Computed values

The reaction [C6H5N]H* + HfCl4 → [C6H5N]HfCl3* + HCl at a full inhibitor layer of aniline (bound by aniline → C6H6N* + H*; 1.4 per nm²) on dried amorphous SiO2, with strained, exposed Si and 1.4 free OH per nm² (1.45 nm² cell, gas at 10 Pa) was studied in transition-state theory on ωB97M-V//r²SCAN+rVV10 (remark: not checked against measurements; from a constrained structure, not a true saddle; one patch of a glass that a learned potential made; the slab has a lower form; with estimated vibrations), where its log10 of the surface reaction rate constant relative to the adsorbed state, k in s⁻¹, T = 250 °C equals -4.1.
Within transition-state theory on rev-vdW-DF2//r²SCAN+rVV10, the reaction Ru(dmbd)(CO)3 → RuC9H10O3(NH2)* (in which the surface's Si-N bond parts, with what it took from the surface in brackets; Ru(dmbd)(CO)3 = tricarbonyl(2,3-dimethylbutadiene)ruthenium) at a full inhibitor layer of butanal (bound by butanal → C4H8O*; 0.9 per nm²) on amorphous Si3N4, surface groups: 4.3 NH2/nm² + 4.3 NH/nm² (1.16 nm² supercell, gas pressure 10 Pa) (remark: not checked against measurements; its edge-sharing tetrahedra may be unusually reactive; one patch of a glass that a learned potential made; the slab has a lower form; with estimated vibrations) is found to have a log10 of the surface reaction rate constant relative to the adsorbed state, k in s⁻¹, T = 250 °C of -1.2.